Computed values

Q: What does r2SCAN+rVV10 give for SiH(NMe2)3 adsorbed on α-cristobalite SiO2(101) with 4.9 Si-CH3 per nm² (molecular adsorption, coverage 0.61 nm⁻²) (remark: not checked against measurements)?
A: The adsorption energy (negative if bound) is -0.60 eV.